Computed values

compound & system & theory & remark & result \\
\hline
Al-substituted 4H-SiC (P63mc, 2.78% of C atoms replaced, dopant density 1.3×10²¹ cm⁻³) & ordered array of neutral impurities on quasi-cubic (k) sites, 4 nearest-neighbor Si, pure host's r2SCAN lattice, local symmetry 3m, spin-orbit coupling neglected & TASK on r2SCAN geometries & not checked against measurements; another form is close in energy, and other methods may prefer it & theoretical mean energy of the second-lowest majority-spin impurity band in the gap (above the valence band edge) 1.31 eV; theoretical bottom of the second-lowest majority-spin impurity band in the gap (above the valence band edge) 1.02 eV; theoretical top of the second-lowest majority-spin impurity band in the gap (above the valence band edge) 1.63 eV; filling of the second-lowest majority-spin impurity band in the gap 100 %; share on Al of the second-lowest majority-spin impurity band in the gap 20 %; contribution of the neighbors of Al to the second-lowest majority-spin impurity band in the gap 29 % \\
GaN (hexagonal, P63mc) with 6.25% Ge occupancy on the N site (2.7×10²¹ cm⁻³) & neutral dopants in a periodic supercell, undoped r2SCAN lattice parameters, without SOC & r²SCAN & not checked against measurements; the valence band edge is ill-defined & theoretical mean energy of the second-lowest majority-spin impurity band in the gap (above the valence band edge) 0.88 eV; theoretical bottom of the second-lowest majority-spin impurity band in the gap (above the valence band edge) 0.58 eV; theoretical top of the second-lowest majority-spin impurity band in the gap (above the valence band edge) 1.92 eV; filling of the second-lowest majority-spin impurity band in the gap 97 %; share on Ge of the second-lowest majority-spin impurity band in the gap 31 %; contribution of the neighbors of Ge to the second-lowest majority-spin impurity band in the gap 26 % \\
β-Ga2O3 (C2/m) with W on 2.5% of the Ga sites (9.5×10²⁰ cm⁻³) & periodic array of neutral dopants, site beside 6 O, at the undoped r2SCAN lattice, no spin-orbit coupling & TASK on r2SCAN geometries & not checked against measurements & theoretical mean energy of the second-lowest majority-spin impurity band in the gap (above the valence band edge) 3.78 eV; theoretical bottom of the second-lowest majority-spin impurity band in the gap (above the valence band edge) 3.77 eV; theoretical top of the second-lowest majority-spin impurity band in the gap (above the valence band edge) 3.78 eV; filling of the second-lowest majority-spin impurity band in the gap 100 %; share on W of the second-lowest majority-spin impurity band in the gap 79 %; contribution of the neighbors of W to the second-lowest majority-spin impurity band in the gap 14 % \\
Mo-doped β-Ga2O3 (C2/m, 4.17% of Ga sites substituted, 1.6×10²¹ cm⁻³) & r2SCAN cell dimensions of the dopant-free crystal, periodic neutral dopants on 6-coordinate sites with O ligands, spin-orbit effects excluded & TASK on r2SCAN geometries & not checked against measurements & theoretical mean energy of the second-lowest majority-spin impurity band in the gap (above the valence band edge) 2.91 eV; theoretical bottom of the second-lowest majority-spin impurity band in the gap (above the valence band edge) 2.86 eV; theoretical top of the second-lowest majority-spin impurity band in the gap (above the valence band edge) 2.94 eV; filling of the second-lowest majority-spin impurity band in the gap 100 %; share on Mo of the second-lowest majority-spin impurity band in the gap 79 %; contribution of the neighbors of Mo to the second-lowest majority-spin impurity band in the gap 15 % \\
Ga-substituted 4H-SiC (P63mc, 6.25% of C atoms replaced, dopant density 3.0×10²¹ cm⁻³) & uncharged dopants in a regular array, each on a hexagonal site next to 4 silicon atoms, r2SCAN lattice as before doping, 3m symmetry at the dopant, SOC ignored & LAK on r2SCAN geometries & not checked against measurements; another form is close in energy, and other methods may prefer it; the valence band edge is ill-defined & theoretical mean energy of the second-lowest majority-spin impurity band in the gap (above the valence band edge) 1.58 eV; theoretical bottom of the second-lowest majority-spin impurity band in the gap (above the valence band edge) 0.62 eV; theoretical top of the second-lowest majority-spin impurity band in the gap (above the valence band edge) 2.37 eV; filling of the second-lowest majority-spin impurity band in the gap 80 %; share on Ga of the second-lowest majority-spin impurity band in the gap 36 %; contribution of the neighbors of Ga to the second-lowest majority-spin impurity band in the gap 31 % \\
zinc-blende SiC (3C, F-43m) with 3.12% Ga substitution on the C sublattice (1.5×10²¹ dopants/cm³) & neutral dopants in a periodic supercell, undoped r2SCAN lattice parameters, without SOC & r²SCAN & not checked against measurements; the valence band edge is ill-defined & theoretical mean energy of the second-lowest majority-spin impurity band in the gap (above the valence band edge) 0.85 eV; theoretical bottom of the second-lowest majority-spin impurity band in the gap (above the valence band edge) 0.72 eV; theoretical top of the second-lowest majority-spin impurity band in the gap (above the valence band edge) 1.04 eV; filling of the second-lowest majority-spin impurity band in the gap 100 %; share on Ga of the second-lowest majority-spin impurity band in the gap 29 %; contribution of the neighbors of Ga to the second-lowest majority-spin impurity band in the gap 23 % \\
Mo-doped SnO2 (P42/mnm, 6.25% of Sn sites substituted, 1.7×10²¹ cm⁻³) & neutral dopants in a periodic supercell, undoped r2SCAN lattice parameters, without SOC & LAK on r2SCAN geometries & not checked against measurements & theoretical mean energy of the second-lowest majority-spin impurity band in the gap (above the valence band edge) 2.11 eV; theoretical bottom of the second-lowest majority-spin impurity band in the gap (above the valence band edge) 2.07 eV; theoretical top of the second-lowest majority-spin impurity band in the gap (above the valence band edge) 2.16 eV; filling of the second-lowest majority-spin impurity band in the gap 100 %; share on Mo of the second-lowest majority-spin impurity band in the gap 71 %; contribution of the neighbors of Mo to the second-lowest majority-spin impurity band in the gap 19 % \\
β-Ga2O3:W (C2/m, [W] = 6.3×10²⁰ cm⁻³, on 1.67% of Ga sites) & neutral dopants periodically arranged on C_s sites with 6-fold oxygen coordination, undoped lattice constants from r2SCAN, SOC omitted & TASK on r2SCAN geometries & not checked against measurements & theoretical mean energy of the second-lowest majority-spin impurity band in the gap (above the valence band edge) 3.87 eV; theoretical bottom of the second-lowest majority-spin impurity band in the gap (above the valence band edge) 3.86 eV; theoretical top of the second-lowest majority-spin impurity band in the gap (above the valence band edge) 3.88 eV; filling of the second-lowest majority-spin impurity band in the gap 100 %; share on W of the second-lowest majority-spin impurity band in the gap 79 %; contribution of the neighbors of W to the second-lowest majority-spin impurity band in the gap 14 % \\